Calculated properties

crystal  symmetry  functional  result
Hf3Mn2Cu  P4/mmm  r²SCAN  average QTAIM atomic volume of Hf 16.6 Å³; average QTAIM atomic volume of Mn 18.7 Å³; average QTAIM atomic volume of Cu 18.3 Å³
TiNi12Al3  P4/mmm  r²SCAN  average QTAIM atomic volume of Ti 8.7 Å³; average QTAIM atomic volume of Ni 12.8 Å³; average QTAIM atomic volume of Al 5.0 Å³
MnAgAuAl  F-43m  r²SCAN  average QTAIM atomic volume of Mn 11.5 Å³; average QTAIM atomic volume of Ag 19.1 Å³; average QTAIM atomic volume of Au 24.8 Å³; average QTAIM atomic volume of Al 8.9 Å³
Sc3IrPd2Al3  P-62m  r²SCAN  average QTAIM atomic volume of Sc 11.4 Å³; average QTAIM atomic volume of Ir 36.4 Å³; average QTAIM atomic volume of Pd 29.9 Å³; average QTAIM atomic volume of Al 9.2 Å³